Simulation summary

Ir(111) slab with a p(2×2) array of O adatoms in threefold fcc positions (¼ monolayer), surface Ir atom (bonded to 9 Ir, and to C of the adsorbate; 1.1 Å below the adsorbate-free surface's top heavy atom) beside reacted Co(CO)3(NO) (split into C2CoNO3 (on Ir) and CO (on Ir and O)), surface coverage 0.98 nm⁻² | RPBE ΔSCF on r²SCAN+rVV10 geometries (remark: its lab check passed, but had no case like this; other products may be lower) | core-level Ir 4f7/2 binding energy (from the Fermi level, calibrated to one measured line) 60.74 eV | core-level Ir 4f7/2 binding-energy shift (relative to the substrate's own line) -0.07 eV